Task: estimate the optB88-vdW//rev-vdW-DF2 result for the WF6 adsorbate on a tetragonal WSi2(112) slab with Si termination and a pre-existing W adlayer of 18.5 atoms nm⁻² (simulation cell of 1.24 nm² in the surface plane) (remark: the same calculation in rev-vdW-DF2 missed its lab check on clean surfaces; an adsorbed state may be short-lived; it may split as it lands; the layer is metastable; it binds differently on the clean surface).
Answer: change in adsorbate binding energy from the clean surface (positive = weakened, negative = strengthened) -3.55 eV

Q: What does HSE06-D3(BJ)//r²SCAN+rVV10 give for the reaction Si3H8(g) → SiH(SiH3)2* + H* (dissociative adsorption; SiH(SiH3)2 goes to the Si adatom and H to the Si rest atom) at an adatom and the nearest rest atom (bare Si and bare Si) on clean Si(111)-2×2 with adatoms (periodic cell with a 1.54 nm² cross section) (remark: its k-points omit Γ, so the gap may be too wide)?
A: The calculated HOMO–LUMO gap of the thin slab before reaction (including surface states) is 1.11 eV, the vacuum-aligned highest occupied eigenvalue of the initial slab is -5.26 eV, the lowest unoccupied energy level of the starting slab with respect to vacuum is -4.16 eV, the calculated thin-slab Eg at the TS including surface states is 0.88 eV and the calculated final-state thin-slab band gap (products adsorbed, surface states included) is 1.00 eV.

Task: estimate the r²SCAN result for a Re_Mg center in MgO (magnesium monoxide) (defect charge of -1).
Answer: Re displacement from the ideal lattice site 0.00 Å

Q: What does r²SCAN on r²SCAN+rVV10 geometries give for the adsorbed product of the step S-H* + Si2Cl6 → S-Si(SiCl3)Cl2* + HCl (SiCl3 = trichlorosilyl) on zinc-blende ZnS(110), with one H2S for each top Zn, a third of them split into SH and H (coverage 0.82 per nm²) (remark: the surface is metastable, as it has a lower form; the product may have lower forms)?
A: The adsorbate-induced VL shift vs. the surface before adsorption is 0.28 eV.

Task: estimate the r²SCAN with semicore states result for an O atom (bonded to 3 In and 1 Ga at 1.95 to 2.24 Å) in a-InGaZnO (In:Ga:Zn = 3:1:1) (sample 6, generated by quenching, no defect introduced) (remark: such values missed their lab check; a learned potential made the glass).
Answer: ¹⁷O C_Q -1.79 MHz

Q: What does RPBE on rescaled PBEsol geometries give for the (10-12) surface plane of hexagonal Co (cobalt metal) in P63/mmc (unreconstructed stepped surface, (10-11) terraces with closely spaced top two planes, edge termination second lowest in PBEsol energy, with 7-fold coordinated Co as its least coordinated atom) (remark: not checked against measurements)?
A: The vacuum work function is 4.31 eV.
As measured, Co (hcp, P63/mmc) has a work function of 5 eV.

Task: estimate the RPBE//rev-vdW-DF2 result for Al(N(CH3)2)I adsorbed on Al-terminated D023-ZrAl3(110) (remark: the same calculation in rev-vdW-DF2 missed its lab check).
Answer: formation energy (reference states: Al(s), CH4(g), NH3(g), HI(g), H2(g)) -0.07 eV

Q: What does r²SCAN ΔSCF give for a Ga atom (neighbours O at 1.79, 1.83, 1.86 and 1.94 Å; nearest metal Ga at 2.89 Å; 1.94 Å from the defect) at an O vacancy (charge +2; the missing O was bonded to 3 Ga; nearest metals Ga at 1.9 Å, Ga at 2.1 Å, Ga at 2.4 Å, Ga at 3.5 Å and Ga at 3.5 Å) in Ga2O3 (amorphous) (remark: not checked against measurements; a learned potential made the glass; without the cell's charged background, about 0.2 eV higher per unit of positive charge)?
A: The Ga 2p chemical shift in binding energy, referenced to the average of all Ga sites in the defect-free film is -0.01 eV.

Q: What does DD-RSH-CAM give for Rh on Pb's site in tetragonal PbTiO3 in P4mm (remark: less sure for a partly filled d or f shell)?
A: The (0/+) level relative to the valence band maximum is 1.07 eV, the (0/+) level's depth below the conduction band minimum is 2.79 eV, the (-/0) level relative to the valence band maximum is 1.95 eV and the (-/0) level's depth below the conduction band minimum is 1.91 eV.

Q: What does r²SCAN give for an O atom (bonded to 1 In, 2 Ga and 1 Zn; 2.41 Å from the defect) at an O vacancy with one H 2.1 Å away (charge -1; as H on metal; the missing O was bonded to 1 In and 2 Ga; the metals nearest to the vacant site are Ga at 1.6 Å, Ga at 1.6 Å, In at 2.3 Å, Ga at 3.5 Å and Ga at 3.8 Å) in a-InGaZnO (In:Ga:Zn = 2:3:1) (remark: such values missed their lab check; a learned potential made the glass; metals trap two of the electrons, and in HSE06 such forms are almost never as stable as charge +1; the sign means little, as η is near 1)?
A: The ¹⁷O C_Q is -1.70 MHz and the EFG tensor asymmetry is 0.99.

Task: estimate the r²SCAN with half a core hole result for an O atom (neighbours Zn at 1.93 Å (which has 4 O), Zn at 1.94 Å (4 O), Zn at 1.96 Å (4 O), Zn at 2.06 Å (5 O); 3.55 Å from the defect) at an O vacancy (charge 0; the missing O was bonded to 4 Zn; nearest metals Zn at 1.5 Å, Zn at 1.6 Å, Zn at 2.3 Å, Zn at 2.4 Å and Zn at 3.6 Å) in amorphous gallium-zinc oxide (1:5 Ga:Zn) (1 eV line broadening, absolute energy scale set by the measured peak of ZnO) (remark: such values missed their lab check; a learned potential made the glass).
Answer: photon energy at which the O K-edge absorption cross section first reaches 0.25 Mb 531.64 eV, normalized first moment of the O K-edge XAS spectrum over 528–548 eV 539.11 eV, 1st peak energy in O K-XANES (of 2 peaks) 538.6 eV and energy position of oxygen K-edge XANES peak 2 of 2 544.2 eV

Task: estimate the r²SCAN result for Bi diffusion by exchange with a vacancy in cubic HfN (hafnium(III) nitride) in Fm-3m (N-site substitutional–vacancy pair, vacancy also on the N site).
Answer: QTAIM (Bader) net atomic charge of Bi at the saddle point -1.38 e, local magnetic moment on Bi in the transition state 0 μ_B, relaxation volume ΔV_rel at the transition state 34.1 Å³, minimum Bi-Hf distance at the transition state 2.54 Å and minimum Bi-N distance at the transition state 2.95 Å